DFT results

an In vacancy near the interface of Al2O3 on As-terminated In0.5Ga0.5As(001), 2.3 Å into the In0.5Ga0.5As from interface 2, the lower As-terminated (001) face of In0.5Ga0.5As against Al2O3, at a site bonded to 4 As, Fermi level at the VBM of In0.5Ga0.5As, against tetragonal In by DFT-r2SCAN (remark: one site in one model; the defect moves or rebonds away from this site; not checked against measurements) => defect formation energy in charge state +1 1.88 eV, defect formation energy in charge state 0 2.48 eV, defect formation energy in charge state -1 3.15 eV
hydroxylated α-cristobalite SiO2(101) (single silanols, 4.9 OH/nm²), band of the rock of CH3 bonded to Si (mixed with the antisymmetric Si-C stretch of CH3 bonded to Si; the 2nd highest in wavenumber of 3 such; 2 modes per cell) at the reacting site after the step Hf-O-H* + SiMe3(NMe2) → Hf-O-SiMe3* + HNMe2 (earlier: HfCl4 binds at O-H and loses Cl as HCl, then H2O replaces the grafted group's Cl with OH, releasing HCl (three times)), lateral cell size 1.6 nm² by DFT-PBEsol (remark: such values missed their lab check in r2SCAN+rVV10; another conformer than in r2SCAN+rVV10; the product may have lower forms) => intensity-weighted average harmonic wavenumber 736 1/cm
Ru at the Σ5 (001) twist grain boundary in bcc Mo, 1.01 solute atoms per nm² by DFT-r2SCAN (remark: this method missed its lab check) => energy change on moving the solute from its most stable bulk Mo site to the most stable segregation site (negative if bound) -1.13 eV
RhCl3* ⟶ RhCl2* + Cl* on a 8.2 nm⁻² I-precovered, Si-terminated RhSi(011) surface (MnP type, b < a < c), simulation cell of 1.58 nm² in the surface plane by r2SCAN+rVV10//rev-vdW-DF2 (remark: the same calculation in rev-vdW-DF2 missed its lab check on clean surfaces' barriers; the saddle has no imaginary mode on a rigid slab) => transition-state level on the energy profile, with the gas-phase reactant as zero -1.82 eV, difference in gas-referenced transition-state energy between the covered and clean surfaces (covered − clean) 2.69 eV
BN (space group F-43m), Be on B's site next to S on N's site, charge 0, atom: S with 3 B at 1.77 Å and 1 Be at 1.85 Å, part of the defect by DFT-r2SCAN => net Bader charge on S in the ground state -1.41 e
clean a-Al2O3 slab, In atom (bonded to 2 C, and to O of the surface) of intact adsorbed InMe3, θ = 0.90 nm⁻² by HSE06 ΔSCF on r2SCAN+rVV10 geometries (remark: not checked against measurements; one small patch, and a learned potential made the glass; partly dissociated, with a bond stretched by over 18%; at best metastable, as a reacted form is lower) => XPS chemical shift of In 3d5/2 referenced to In bound to 3 C in gaseous In(CH3)3 0.47 eV
reaction CoCp(CO)2* → Co(CO)2* + (Cp)* on Co/Si-terminated CoSi(100) precovered with 1.9 (Cp) per nm², simulation cell of 1.56 nm² in the surface plane by harmonic transition-state theory on optB88-vdW//rev-vdW-DF2 (remark: the same calculation in rev-vdW-DF2 missed its lab check on clean surfaces' barriers; an adsorbed state may be short-lived; the barrier may be far too high, as the path may not begin at the reactant's lowest pose; may be too fast, as any rise to the separated fragments isn't counted) => log10 k_fwd (s⁻¹) at 200 °C 7.4, log10 k_fwd (s⁻¹) at 300 °C 8.6, log10 k_fwd (s⁻¹) at 400 °C 9.4
monoclinic (P21/c) ZrO2 with N on 3.12% of the anion sites and F on 3.12% of the anion sites, stress-free, Zr32O60N2F2 cell by HSE06 on r2SCAN+rVV10 geometries (remark: not checked against measurements) => ΔE vs. Pca2_1 -70.2 meV per formula unit